Formula & Space group & Method & Result \\
\hline
O3 P1 Sr1 & I4/mmm & GGA-PBEsol & lowest zone-centre optic mode frequency (negative when imaginary) -374.0 cm-1; lowest photon energy hν with α ≥ 10 μm⁻¹ 2.368 eV; reflectance at 589 nm 25.31 %; refractive index at a wavelength of 589 nm 3.025; extinction coefficient κ (λ = 589 nm) 0.005; refractive index at a wavelength of 193 nm 2.431 \\
TaWO5 & C2/c & GGA-PBEsol & DOS near E$_F$ (about ±0.4 eV) 0.379 states/eV per atom \\